DFT results

## Y₆C₂NO₃ in No. 12
r2SCAN results
remark: without LO-TO splitting
top zone-centre optical mode: 562 cm⁻¹

## Ni3In in Pm-3m, +2.4% uniaxial strain along [001]
MACE-MPA-0 (machine-learned potential) results
lowest zone-centre optic mode frequency (negative when imaginary): 106.6 cm⁻¹

## ZnGeTe₂ in No. 160
r2SCAN+rVV10 results
calculated VBM–CBM gap: 1.18 eV

## SrAg2SnGe in Imm2
optB88-vdW results
remark: doubtful: it includes the strain energy of another functional's geometry
formation energy per atom: -0.27 eV atom⁻¹

## Cs₂HfCl₄Br₂ in No. 12
PET-OMAD-S (machine-learned potential) results
volume per atom: 31.6 Å³ per atom

## CdCoS₂ in No. 115
SOGGA results
remark: not the ground state; doubtful: it includes the strain energy of another functional's geometry
formation energy per atom: 0.05 eV atom⁻¹

## NaAg₄Br₅ in No. 139
MGGAC results
calculated VBM–CBM gap: 1.99 eV

## K2NiF4-type rubidium tetrafluorozincate in No. 139
HSE06 results
calculated VBM–CBM gap: 6.73 eV

## SrIrNiP2 in I-4m2
LDA results
formation energy per atom: -0.83 eV atom⁻¹

## HfNiGe in No. 186
PET-OMat-S (machine-learned potential) results
formation energy per atom: -0.72 eV atom⁻¹

## KScTe₂ in No. 166
HSE06 results
volume per atom: 32.5 Å³ per atom

## ordered Sn₀.₂₅Si₀.₇₅ in No. 156
r2SCANh results
calculated VBM–CBM gap: 0.57 eV